DFT results

[DFT (PBEsol)] Zr3Ti2VNi2 (C2): average DOS within approximately ±0.2 eV of the Fermi level = 1.265 states/eV per atom
[rev-vdW-DF2] Mo3Se4Te2 (P3m1), at p = 4 GPa: calculated direct gap Eg,dir = 0.844 eV
[DFT (PBEsol)] C4Nb4Ti (I4/m): average DOS within approximately ±0.2 eV of the Fermi level = 0.488 states/eV per atom, Voigt–Reuss–Hill shear modulus = 156.3 GPa, isotropic Young's modulus in the Voigt–Reuss–Hill (VRH) scheme = 386.0 GPa, elastic constant C11 = 448.7 GPa, elastic constant C12 = 123.5 GPa, elastic constant C13 = 123.5 GPa
[hybrid DFT (HSE06)] CdCu2In2Se5 (Cm): calculated electronic band gap = 0.63 eV
[DFT (PBEsol)] ordered Sn1.5GeSi0.5N4 (R3m): calculated electronic band gap = 0.70 eV
[PET-OMat-S (machine-learned potential)] Sc2Ir2Al (Immm): bulk modulus B0 = 139 GPa
[hybrid DFT (HSE06)] Ba3Cu (Cmmm): average DOS within approximately ±0.2 eV of the Fermi level = 0.995 states/eV per atom, mean magnitude of the group velocity on the Fermi surface = 2.797 10⁵ m/s
[DFT (PBEsol)] Ru4Cu2NiAl7 (C2/m): frequency of the lowest Γ-point optical mode (negative values denote imaginary frequencies) = 129.4 cm^-1
[DFT (PBEsol)] Al5CoNiTa (Pmm2): average DOS within approximately ±0.2 eV of the Fermi level = 0.467 states/eV per atom, Voigt–Reuss–Hill shear modulus = 83.03 GPa, isotropic Young's modulus in the Voigt–Reuss–Hill (VRH) scheme = 209.9 GPa, polycrystalline Poisson's ratio ν (Hill average) = 0.264, polycrystalline P-wave velocity = 6.292 km s⁻¹, isotropic aggregate VS = 3.563 km s⁻¹
[PET-OMat-S+D3(BJ) (machine-learned potential)] ordered GaSb0.25As0.75 (Cmc21): average volume per atom = 24.3 A^3/atom
[hybrid DFT (HSE06)] Ga2InSe4 (P-42m): average DOS within approximately ±0.2 eV of the Fermi level = 0.272 states/eV per atom
[DFT (r2SCAN)] AsBiGa2Sn4 (Aem2), biaxially strained by +2.4% in the (001) plane: cell length a = 9.170 Å, lattice constant b = 9.118 Å, lattice parameter c = 12.34 Å, volumetric mass density = 5.784 g cm⁻³, average nearest-neighbour interatomic distance = 2.714 Å, minimum first-shell distance around Ga = 2.651 Å